Task: estimate the DFT (PBEsol) result for AgNa2RbSO (Pmn2_1, #31).
Answer: static dielectric constant ε0 8.9

Task: estimate the TPSS result for Au4Ge4BiSb3 (P3m1) (remark: doubtful: it includes the strain energy of another functional's geometry).
Answer: mixing enthalpy with respect to P3m1 AuGeBi and P3m1 AuGeSb 3.542 meV atom⁻¹